Computed values

isolated Pt(ads) on biaxially strained Ta(110) (ε = −3%, compressive) by transition-state theory on PBEsol with r2SCAN+rVV10's prefactor (remark: not checked against measurements) → surface-diffusion hop rate per path, lowest-barrier direction, 25 °C 12 s⁻¹, surface-diffusion hop rate per path, lowest-barrier direction, 100 °C 1900 s⁻¹, surface-diffusion hop rate per path, lowest-barrier direction, 250 °C 630000 s⁻¹, surface-diffusion hop rate per path, lowest-barrier direction, 400 °C 1.6e+07 s⁻¹
a-SiO₂ surface, OH coverage 4.1 nm⁻², reaction O-H* + O-V(NMe2)3* → (O)2V(NMe2)2* + HNMe2 (later ligand exchange; following O-H* + V(NMe2)4 → O-V(NMe2)3* + HNMe2; the grafted V is bonded to one O of the surface), periodic surface cell, 1.45 nm² by transition-state theory on ωB97M-V//r2SCAN+rVV10 (remark: r2SCAN+rVV10 missed its lab check on barriers; a higher saddle may lie on the way; one patch of a glass that a learned potential made; the products lie above the transition state) → log10 of the rate constant in s⁻¹ at 100 °C 5.1, log10 of the rate constant in s⁻¹ at 200 °C 6.6, log10 of the rate constant in s⁻¹ at 300 °C 7.6, log10 of the rate constant in s⁻¹ at 400 °C 8.3
P diffusion along the coincidence interface of Ir(111) with O-terminated α-quartz SiO2(0001), matched at 13:4 surface cells, rotated by 13.9°, SiO2 strained by -0.4% and -0.4% by GGA-PBEsol (remark: the same calculation in r2SCAN missed its lab check; an idealized interface; metastable, as the host can rebuild around the defect) → diffusion barrier of the P interstitial or interstitialcy along [1̄01] 1.50 eV, diffusion barrier of the P interstitial or interstitialcy along [12̄1] 1.50 eV
pristine am-Al₂O₃ surface, intact adsorbed ZnEt2, areal coverage of 0.90 per square nanometer by r2SCAN on r2SCAN+rVV10 geometries (remark: one small patch, and a learned potential made the glass; at best metastable, as a reacted form is lower; a bond of the surface opens) → adsorbate-induced VL shift vs. the surface before adsorption -0.35 eV
monoclinic HfO2 [P21/c], Se on O's site, charge +1, spin 1/2, on the O site with 3 Hf at a mean 2.08 Å, about C1 symmetry, nucleus: O with 3 Hf at 2.05 to 2.25 Å, 2.44 Å from the atom with the most spin by r2SCAN on HSE06 geometries (remark: this charge is never the stable one; in a test radical the isotropic part was over 25% off the all-electron value) → isotropic hyperfine parameter a for ¹⁷O -52.4 MHz, anisotropic ¹⁷O hyperfine coupling constant b (A∥ = a + 2b) -34.6 MHz
amorphous In-Ga-Zn oxide (In:Ga:Zn = 4:1:1), O atom (bonded to 2 In and 2 Zn at 1.97 to 2.29 Å), defect-free, quenched sample 5 by HSE06 on r2SCAN geometries (remark: such values missed their lab check; a learned potential made the glass; the sign means little, as η is near 1) → oxygen-17 quadrupolar coupling C_Q 1.98 MHz
monoclinic (P21/c) ZrO2 with Tb on 18.8% of the cation sites and compensating vacancies on 4.69% of the O sites, stress-free, one quasi-random Zr26Tb6O61 cell by LDA (remark: not checked against measurements) → shortest pseudocubic lattice parameter 5.163 Å, intermediate pseudocubic lattice parameter 5.193 Å, maximum pseudocubic lattice parameter 5.288 Å
BAs:Te (F-43m, [Te] = 2.3×10²¹ cm⁻³, 6.25% of the As sublattice), periodic charge-neutral doping, pristine r2SCAN lattice constants, SOC not included by LAK on r2SCAN geometries (remark: not checked against measurements) → cell volume times rms matrix element of the dopant potential between conduction states separated by 1.31 Å⁻¹ and lying 0.22 eV from the band edge 5 eV Å³
an extra Mo atom in amorphous Y2O3, charge +3, mean over cells' lowest sites by r²SCAN (remark: a learned potential made the glass) → Q_B(Mo) 1.81 e, net spin moment 3 μB
iridium (100) substrate carrying an adsorbed layer of atomic nitrogen, cell cross-section 1.19 nm^2 by RPBE//rev-vdW-DF2 (remark: the surface itself rearranges) → ΔE_f per adsorbate at 8.4 nm^-2 vs. N₂(g), mean 0.39 eV, ΔE_f per adsorbate at 10.1 nm^-2 vs. N₂(g), mean 0.53 eV, ΔE_f per adsorbate at 11.8 nm^-2 vs. N₂(g), mean 0.66 eV, ΔE_f per adsorbate at 13.4 nm^-2 vs. N₂(g), mean 0.74 eV
amorphous In-Zn mixed oxide with a molar In-to-Zn ratio of 1:2, O atom (neighbours Zn at 1.95 Å (which has 4 O), Zn at 1.97 Å (4 O), In at 2.17 Å (5 O), In at 2.48 Å (6 O)), defect-free, melt-quenched sample 6, broadened by 1 eV, energy scale aligned to the experimental peak of ZnO by r2SCAN with half a core hole (remark: not checked against measurements; a learned potential made the glass) → σ_peak (O K-edge absorption, 1st of 2 peaks) 0.94 Mb, oxygen K-edge photoabsorption cross section at peak 2 of 2 0.94 Mb
reaction Ru(tmm)(CO)3* → Ru(CH2C(CH)CH2)(CO)3* + H* on Ru(10-15) precovered with 8.9 CO per nm², 1.69 nm² cell, tmm: trimethylenemethane by rev-vdW-DF2 (remark: this method missed its lab check on clean surfaces' barriers) → saddle-point energy with respect to the gaseous reactant -1.71 eV, E_TS(covered) − E_TS(clean), both relative to the gas phase 2.36 eV
tetragonal barium metatitanate (BaTiO₃) [P4mm], mode I cleavage on (101), perovskite-type, tetragonal, separated at a 0.05 Å plane spacing with O outermost on both halves by HSE06 on r2SCAN geometries (remark: not checked against measurements; in r2SCAN the structure is unstable, or nearly so, even before it's strained; may depend on the slab's thickness) → relaxed cleavage energy (sum over both faces, 1×1 cell) 2.30 J/m²
dissociation of adsorbed MoO₂I₂ into adsorbed MoO₂I and I on Al-precovered Mo(321) (5.4 Al atoms per nm²), cell cross-section 1.11 nm^2 by r2SCAN+rVV10//rev-vdW-DF2 (remark: the same calculation in rev-vdW-DF2 missed its lab check on clean surfaces' barriers) → saddle-point energy with respect to the gaseous reactant -6.01 eV, E_TS(covered) − E_TS(clean), both relative to the gas phase 1.63 eV
rutile tin(IV) oxide [P4₂/mnm], Hg atom occupying a Sn lattice site (Hg_Sn), spin magnetic moments of 1 and 2 μB in charge states +1 and 0, respectively by r2SCAN + one-dimensional multiphonon theory with HSE06 coupling (remark: one charge would lose its carrier to a band; the carrier changes its orbital on the way; other routes probably dominate; such values missed their lab check badly, and real capture can be far faster) → direct nonradiative multiphonon electron capture cross section at T = 300 K, initial charge state +1 1.2e-17 cm²
cubic elemental silicon (Si) [Fd3̄m], Ni dopant replacing Si at the Frank partial bounding an intrinsic stacking fault, Burgers vector 1/3⟨111⟩, line along ⟨110⟩, fault plane (111), core structure: 5/7 ring, with every atom fourfold, one defect per 15.4 Å of line by HSE06 on r2SCAN geometries (remark: not checked against measurements) → stable q (core site, E_F − E_V = E_g/2) 0.00 e, stable q (bulk site, E_F − E_V = E_g/2) -1 e, 0/-2 charge-state transition energy at the dislocation core, referenced to the bulk valence band edge 0.84 eV, (+1/0) transition level above the bulk valence band maximum for the defect in bulk material 0.12 eV, (0/-1) transition level above the bulk valence band maximum for the defect in bulk material 0.57 eV, (-1/-2) transition level above the bulk valence band maximum for the defect in bulk material 1.09 eV
AlN(0001) with co-adsorbed H on surrounding sites, reaction C2H5* + H* → C2H6(g) (recombinative desorption) at two neighbouring top atoms (Al-C2H5 and Al-H), θ(H) = 3/4, in-plane cell area 1.00 nm² by RPBE//r2SCAN+rVV10 (remark: r2SCAN+rVV10 missed its lab check on barriers; the saddle covers only part of the step) → ΔE‡ 2.32 eV, ΔE‡_overall, largest rise from any state to a subsequent one, desorption step included 2.32 eV
slab of Ge(111) whose top-layer atoms are each capped with one H, etch step (*Ge)SiH2Cl + HF(g) + H2O(g) → *GeH + H2O(g) + SiH2ClF(g) (HF breaking the last Si-Ge back bond, with H2O as the proton's relay), supercell cross-section 1.25 nm² by transition-state theory on rev-vdW-DF2//r2SCAN+rVV10 (remark: r2SCAN+rVV10 missed its lab check on barriers) → log10(k/s⁻¹) for barrier crossing from the adsorbed state at 25 °C -4.0, log10(k/s⁻¹) for barrier crossing from the adsorbed state at 250 °C 1.7, log10(k/s⁻¹) for barrier crossing from the adsorbed state at 600 °C 4.5
Ga dangling bond (backed by three N) with the Ga replaced by Ge, near the interface of SiO₂ on the polar faces of GaN, 0.6 Å inside GaN from interface 1, SiO₂/GaN on the (0001) Ga face by TASK (remark: one site in one model; the defect moves or rebonds away from this site; the same calculation in HSE06 missed its lab check) → Fermi level position above the GaN VBM where the stable charge state changes between +2 and +1 0.69 eV
HCOOH on EtCp-precovered Rh(211) (1.7 EtCp/nm²), cell cross-section 1.78 nm^2 by rev-vdW-DF2 → net charge of the adsorbed species by Bader analysis -0.06 e, ΔΦ_ads -0.17 eV, highest harmonic vibrational frequency of the adsorbate 2992 cm⁻¹
aniline adsorbed on GaN(10-10), with one OH on each top Ga and one H on each top N, coverage 1.01 × 10¹⁴ cm⁻², molecular state by RPBE-D3//r2SCAN+rVV10 (remark: not checked against measurements) → E_slab+ads − E_slab − E_ads,free -0.68 eV
non-crystalline InGaZnO₄, reaction In-O + NH3 → In-NH2 + H-O of one molecule with one In-O bond, at one 2.12 Å bond chosen for a low-lying TS, where the attacked In has 6 O neighbors and the leaving O has 1 Zn and 2 In, at 116° and 138° to the bond by r2SCAN on r2SCAN+rVV10 geometries (remark: barely checked against measurements; a learned potential made the glass; other bonds change too; probably about 0.2 eV too low, to judge by coupled cluster on molecules; the search is unsure in glasses with a metal) → transition state energy E_TS (referenced to the free gas and pristine glass) 1.02 eV
O vacancy plus H close to the interface between Al₂O₃ and the (0001) face of GaN, interface 1 between GaN (Ga face, (0001)) and amorphous Al₂O₃, 4.8 Å into the Al₂O₃ by HSE (remark: one site in one model) → total spin moment in charge state +1 0.00 μB, minimum bond length at the H atom (H–Al bond), charge state +1 1.655 Å, IAO-based partial atomic charge on H at total charge +1 -0.28 e
hexagonal tantalum(III) nitride (TaN) [P6̄m2], Bi diffusion via vacancies, at a Ta lattice site with a paired Ta vacancy, rich limits bounded by the pure elements or by spontaneously forming vacancies, no competing compounds included by PBEsol on r2SCAN geometries (remark: the same calculation in r2SCAN missed its lab check; a structure wasn't relaxed in its final electronic state; diffusion in real samples may be far faster) → activation energy for diffusion including vacancy formation in the tantalum-rich limit 6.77 eV, activation energy for diffusion including vacancy formation in the nitrogen-rich limit 4.11 eV
O-vacancy defect near the interface between SiO₂ and Si(001), depth in Si = 0.3 Å, relative to interface 1 by HSE (remark: one site in one model; a metastable level; includes a wider rearrangement of the stack; its rebonding leaves an atom further out short of a bond; this method missed its lab check) → +2/+1 trap level above the silicon valence band edge 0.07 eV
P at the Σ9 (114)[1-10] symmetric tilt grain boundary in fcc Cu, one solute atom per 1.08 nm² by RPBE (remark: the same calculation in r2SCAN missed its lab check) → min E_seg vs. substitutional solute in bulk Cu (E_seg < 0: segregation favored) -0.32 eV
monoclinic zirconium(IV) oxide, F-Nb pair (Fᵢ–Nb_Zr), charge -1, spin 1/2, about C1 symmetry, nucleus: Zr with 7 O at 2.04 to 2.30 Å, 3.8 Å from the atom with the most spin by r2SCAN on HSE06 geometries → integrated spin magnetization in the atom's Voronoi volume 0.010 electrons
tetragonal (P42/nmc) Hf₀.₅Zr₀.₅O₂ doped with La on 6.25% of the cation sites, with compensating vacancies on 1.56% and uncompensated vacancies on 1.56% of the O sites, zero pressure, one Hf₁₅Zr₁₅La₂O₆₂ SQS by r2SCAN+rVV10 (remark: not checked against measurements; the tetragonal cell is distorted, and is tetragonal only on average) → shortest pseudocubic lattice parameter 5.103 Å, intermediate pseudocubic lattice parameter 5.110 Å, maximum pseudocubic lattice parameter 5.195 Å
a free-standing (010) film of 6 cation layers cut from polar orthorhombic (Pca21) HfO2, polar axis c, 2×1 cell, bare, doped with 2 Gd for Hf and 1 O vacancy per 53 Å² cell, dopants in the second cation layer at the face with the higher vacuum level before doping by r2SCAN+rVV10 (remark: not checked against measurements) → average ECN of Gd 6.8, average Gd–ligand distance in the first coordination shell 2.357 Å, average Bader charge of Gd 2.17 e, d_min(Gd–Gd) 4.80 Å, minimum Gd–oxygen vacancy separation 2.14 Å, average bond vector change in regions remote from the dopants 0.08 Å
amorphous In-Ga-Zn oxide (In:Ga:Zn = 5:1:6), H atom (of a hydroxyl; nearest O at 0.971 and 2.13 Å; its O has Zn at 2.06 Å (which has 4 O), Zn at 2.31 Å (5 O), In at 2.42 Å (6 O)) at an O vacancy holding two H (charge +2; as one H on metal and a hydroxyl; the missing O was bonded to 4 Zn; nearest metals Zn at 1.9 Å, Zn at 1.9 Å, Zn at 2.0 Å, Zn at 2.0 Å and Ga at 3.6 Å) by HSE06 on r2SCAN geometries (remark: such values missed their lab check, which had only other elements; a learned potential made the glass) → nuclear quadrupole coupling constant C_Q of ²H 0.285 MHz, electric field gradient asymmetry parameter 0.02
an Al vacancy near the interface of SiO2 on the polar faces of Al0.25Ga0.75N, 0.6 Å into the Al0.25Ga0.75N from interface 1, the metal face, (0001), of Al0.25Ga0.75N against SiO2, at a site bonded to 3 N + 1 O by HSE (remark: one site in one model; a metastable level; a broken-symmetry spin state; this method missed its lab check) → Fermi level position above the Al₀.₂₅Ga₀.₇₅N VBM where the stable charge state changes between 0 and -1 1.27 eV, thermodynamic transition level (0/-1), energy below the conduction band edge of Al₀.₂₅Ga₀.₇₅N 2.45 eV, thermodynamic transition level ε(0/-1) relative to the valence band maximum of amorphous SiO₂ 2.25 eV, CTL (0/-1) depth below the a-SiO₂ CBM 5.22 eV
zinc-blende cadmium(II) telluride [F4̄3m], P-P pair (P_Te–P_Te), charge +2, C1 symmetry, local vibrational mode: the 4th highest of 7 found about its light atoms, shared by the defect's P and P by r²SCAN → harmonic wavenumber 261 cm⁻¹